We ran r2SCAN meta-GGA on Zr₆InGa in P4/mmm and found that its mean atoms-in-molecules (AIM) basin volume for Zr is 19.6 Å³, its mean atoms-in-molecules (AIM) basin volume for In is 28.4 Å³ and its mean atoms-in-molecules (AIM) basin volume for Ga is 25.0 Å³.
When CaNb₂Al₄ in I4/mmm is calculated with r2SCAN meta-GGA, the ωp is 4.42 eV, the root-mean-square Fermi velocity is 4.22 ×10⁵ m/s, the ρλ is 11.7 ×10⁻¹⁶ Ω m², the smallest principal plasma frequency is 4.04 eV, the largest principal value of ωp is 5.11 eV and the ρλ product along the best axis is 9.02 ×10⁻¹⁶ Ω m².